compound, space group, system, method, remark, result
La₃In₃Ga, "P-1, #2", -, DFT-r2SCAN, -, a-axis lattice constant 4.620 Å; lattice parameter b 6.443 Å; c lattice constant 15.23 Å
RuFeIr₃, "C2/m, #12", "(001) face, film 10.2 angstroms in thickness", DFT-r2SCAN, doubtful, net spin moment 0.36 Bohr magnetons per atom